r²SCAN+rVV10 gives Ca6Ga2As2Se5 in P63/mmc a modulus of elasticity in shear of 40 GPa and a modulus of elasticity in tension of 96 GPa. PBEsol predicts that RbTa7Mo2N10 in P-6m2 has a modulus of elasticity in shear of 186 GPa and a modulus of elasticity in tension of 461 GPa. r²SCAN gives BaTb$_2$S$_4$ in Pnma, orthorhombic a modulus of elasticity in shear of 34 GPa and a modulus of elasticity in tension of 87 GPa. r²SCAN predicts that Na$_2$HgSiS$_4$ in I$\bar{4}$, tetragonal has a modulus of elasticity in shear of 10 GPa and a modulus of elasticity in tension of 27 GPa.